DFT results

## TaHfC₂ [R3̄m], titanium-on-hafnium substitution (Ti_Hf), 1 in 7
r2SCAN results
cell parameter a: 3.195 angstrom
unit cell dimension c: 15.73 angstrom
mean dopant–neighbour distance over the 6 closest atoms: 2.254 angstrom
volume change per atom: -1.117 %

## ZnMgO₂ [P2/m], nitrogen-on-oxygen substitution (N_O) (next to 4 Mg and 2 Zn), 1 in 16
r2SCAN results
cell parameter a: 5.199 angstrom
cell parameter along the b axis: 2.998 angstrom
unit cell dimension c: 9.948 angstrom
mean dopant–neighbour distance over the 6 closest atoms: 2.113 angstrom
volume change per atom: 0.488 %